DFT results

* Ba4In2Te2Se5 (P4/mbm, #127), substitutional F on the Te site (FTe): HSE06 (remark: further charges may be stable) (+/-) thermodynamic transition level above the valence band edge 1.36 eV, (+/-) thermodynamic transition level below the conduction band edge 1.30 eV, (-/3-) thermodynamic transition level above the valence band edge 2.31 eV, (-/3-) thermodynamic transition level below the conduction band edge 0.35 eV